Simulation summary

When BuSH adsorbed on bare RuAl(110) (coverage 1.00 per nm², reacted: split into C4H9S (on Ru) and H (on Ru), 1 S-H bond opened) is calculated with rev-vdW-DF2 (remark: the same calculation in r2SCAN+rVV10 missed its lab check; other products may be lower), the reactive adsorption energy from the gas (negative if exothermic) is -3.03 eV.
We ran DFT-r2SCAN on an O atom (bonded to 1 Ga and 3 Zn; to 1 Ga and 2 Zn without the defect; 2.38 Å from the defect) at interstitial H (charge -1; as H on metal; nearest metals Zn at 1.7 Å, Ga at 1.7 Å, Zn at 2.8 Å, Zn at 2.9 Å and Ga at 3.1 Å) in amorphous In-Ga-Zn oxide (In:Ga:Zn = 5:1:3) (remark: not checked against measurements; a learned potential made the glass; usually not the lowest form at this charge; includes a lasting rearrangement of the glass; without the cell's charged background, about 0.2 eV higher per unit of positive charge; with the core hole its sign may differ) and found that its O 1s binding energy shift in the initial-state approximation, relative to the O mean in the pristine film is -0.43 eV and its initial-state O 1s core-level shift (CLS) from the same atom's binding energy in the pristine structure is 0.20 eV.
We ran r2SCAN+rVV10 on one helium atom on suspended graphene containing a single carbon vacancy (remark: r2SCAN+rVV10 missed its lab check on the few such cases measured) and found that its transition-state energy ETS for crossing the membrane, relative to the free gas is 3.56 eV and its ΔE_ads in the physisorption well (negative when bound) is -0.013 eV.
We ran r2SCAN-D4//ωB97X-D3(BJ) on the gas-phase DEA reaction SiF2Br2 + e⁻ → SiFBr2⁻ + F (remark: not checked against measurements) and found that its thermodynamic energy threshold E_thr at 0 K is 3.69 eV.
We ran rev-vdW-DF2//r2SCAN+rVV10 on tetrakis(ethylmethylamido)hafnium adsorbed on a full inhibitor layer of bis(dimethylamino)dimethylsilane (bound by SiMe2(NMe2)2 → SiC6H17N2* + ½ H2; 1.9 per nm²), less one molecule per cell, on bare Ru(0001) (1.57 nm² cell) (remark: not checked against measurements) and found that its ΔE_ads for the molecularly adsorbed state (negative = stable) is -1.18 eV.
When the etch step (*Si)3SiH + HF(g) + HF(g) → (*Si)3SiF + HF(g) + H2(g) (HF replacing H, with a second HF as the proton's relay) on Si(111) with every top Si atom bearing a single H (lateral cell area of 1.15 nm²) is calculated with transition-state theory on HSE06-D3(BJ)//r2SCAN+rVV10 (remark: r2SCAN+rVV10 missed its lab check on barriers), the log10(k/s⁻¹) from the adsorbed state at 25 °C is -11.8, the log10(k/s⁻¹) from the adsorbed state at 250 °C is -2.0 and the log10(k/s⁻¹) from the adsorbed state at 600 °C is 3.1.
We ran scalar-relativistic r2SCAN on an isolated pair of neutral Y and Lu atoms (lowest electronic state found) and found that its splitting between the two lowest-energy electron configurations found (R = 1.5 Å) is 0.66 eV, its splitting between the two lowest-energy electron configurations found (R = 1.6 Å) is 0.45 eV, its splitting between the two lowest-energy electron configurations found (R = 1.8 Å) is 0.02 eV, its splitting between the two lowest-energy electron configurations found (R = 2 Å) is 0.05 eV, its splitting between the two lowest-energy electron configurations found (R = 2.2 Å) is 0.02 eV and its splitting between the two lowest-energy electron configurations found (R = 2.4 Å) is 0.13 eV.
We ran r2SCAN on r2SCAN+rVV10 geometries on co-substituted Y_Al–O_N pair at the 180° (10-10) DW in wurtzite-phase AlN (IDB*-type inversion domain wall (zigzag), defect in the +1 charge state at (0.333, 0.667, 0) and (-0.333, 0.333, 0) of the non-polar reference cell, areal defect density 1/93 Å⁻², flat-wall migration) (remark: not checked against measurements; uncorrected for its images' field, which can attract the wall) and found that its overall migration barrier of the domain wall past the defect in the easier direction is 3.302 eV and its overall energy barrier for the domain wall to pass the defect, harder direction is 3.392 eV.
We ran DD-RSH-CAM on Ru on Ga's site in zinc-blende GaP (F-43m) (remark: less sure for a partly filled d or f shell; a charge may not be stable) and found that its ε(-1/-2) − Ev is 2.22 eV and its Ec − ε(-1/-2) is 0.10 eV.
We ran rev-vdW-DF2//PBE0-D3(BJ) on the gas-phase reaction MoO2Br → MoOBr + O (remark: not checked against measurements) and found that its reaction enthalpy at 298 K is 685.1 kJ mol⁻¹.
When a Zr atom (bonded to 4 N, and to O of the surface) of intact adsorbed Zr(NMe2)4 on amorphous HfO2 with 6.7 OH per nm² (coverage 0.84 per nm²) is calculated with r2SCAN ΔSCF on r2SCAN+rVV10 geometries (remark: not checked against measurements; one small patch, and a learned potential made the glass; at best metastable, as a reacted form is lower; a bond of the surface opens; less sure for a transition metal in a compound), the core-level Zr 3d5/2 binding-energy shift (relative to Zr bonded to 4 N in gaseous Zr(NMe2)4) is -0.04 eV, the initial-state part of the Zr 3d5/2 shift (relative to Zr bonded to 4 N in gaseous Zr(NMe2)4) is 0.75 eV and the final-state (screening) part of the Zr 3d5/2 shift (relative to Zr bonded to 4 N in gaseous Zr(NMe2)4) is -0.79 eV.
We ran ωB97M-V//ωB97X-D3(BJ) on the gas-phase dissociative ionization e⁻ + TiCp(NH2)3 → TiCp(NH2)2 + NH2⁺ + 2 e⁻ (remark: not checked against measurements) and found that its thermodynamic energy threshold E_thr at 0 K is 14.11 eV.
We ran PBEsol + Boltzmann transport with electron-phonon scattering on ScAg2In (Fm-3m) (remark: the same calculation in r2SCAN missed its lab check on Hall coefficients for a constant mean free path) and found that its initial slope dρ_H/dB of the ordinary Hall resistivity at 295 K (negative if electron-like) is 0.999 ×10⁻¹⁰ m³/C and its phonon-limited μH(295 K) is 5.1 cm² V⁻¹ s⁻¹.
We ran DFT-r2SCAN on an O atom (bonded to 2 Ga and 1 Zn; 3.36 Å from the defect) at interstitial H (charge -1; as a hydroxyl; nearest metals Zn at 2.4 Å, Ga at 2.5 Å, Ga at 2.5 Å, In at 2.7 Å and Zn at 3.2 Å) in InGaZnO4 in the amorphous phase (remark: not checked against measurements; a learned potential made the glass; metals trap two of the electrons, and in HSE06 such forms are almost never as stable as charge +1; includes a lasting rearrangement of the glass; without the cell's charged background, about 0.2 eV higher per unit of positive charge; with the core hole its sign may differ) and found that its O 1s binding energy shift in the initial-state approximation, relative to the O mean in the pristine film is 0.13 eV and its initial-state O 1s core-level shift (CLS) from the same atom's binding energy in the pristine structure is 0.06 eV.
We ran HSE06 on r2SCAN+rVV10 geometries on rocksalt-structured AlN with 4.17% of its cation sites taken by Ca and 4.17% by Hf (zero pressure, one Al44Ca2Hf2N48 SQS) (remark: not checked against measurements) and found that its valence band offset relative to the wurtzite phase (anion-aligned) is 0.55 eV and its ΔEc relative to wurtzite (anion-aligned) is -0.15 eV.
We ran DFT-r2SCAN on Pca21-phase Hf0.5Zr0.5O2 doped with 6.25% Al and 3.12% Ce (cation-site basis) and containing 1.56% compensating O vacancies (O-site basis) (unstressed, one Zr15Hf14Al2CeO63 SQS, uniform polarization inversion, SA-type oxygen displacement across the cation planes, Pbcm structure on the path) (remark: not checked against measurements) and found that its polarization switching barrier is 161.9 meV per formula unit, its total energy change on polarization reversal with the dopant configuration frozen is 24.4 meV per formula unit and its c-axis spontaneous polarization, half the polarization change on switching is 76.0 μC/cm2.